HSE06 with spin-orbit coupling run on Hg2TlI [#63] finished: calculated band gap = 0.3 eV
DFT-r2SCAN run on CsSc4SnO2Te2 [P-3m1] finished: calculated band gap = 0.0 eV
DFT-HSE06 run on LaYCu2O2Se2 [P4mm] finished: calculated band gap = 2.4 eV
DFT-HSE06 run on Th13O14Te12 [#139] finished: calculated band gap = 0.9 eV
an optimally tuned hybrid with spin-orbit coupling run on RbCu2PaS4 [#63] finished: calculated band gap = 2.0 eV
DFT-HSE06 run on BaLa2ZnTe5 [#140] finished: calculated band gap = 0.8 eV
DFT-r2SCAN run on Cu2CdGaO4 [I-42m] finished: calculated band gap = 0.0 eV
DFT-HSE06 run on As2O3 [Pna21] finished: calculated band gap = 5.3 eV; vs observed: As2O3 (phase not stated): band gap 4.0 eV